Computed values

With RPBE on rescaled PBEsol geometries, we obtain for cleavage through a sheet of Ca on Co sites in the (0001) plane of Co (P63/mmc) (4.78 Ca per nm² or 1 per 4 primitive cells of the plane, neutral cell, cut between atomic planes 1.98 Å apart) (remark: not checked against measurements) a change in the rigid work of separation per Ca atom (from the pure crystal's) of -0.96 eV, a peak traction (in rigid separation, estimated at PBEsol's peak opening) of 22.3 GPa and a relative change in the peak traction (from the pure crystal's, estimated at PBEsol's peak opening) of -22.8 %.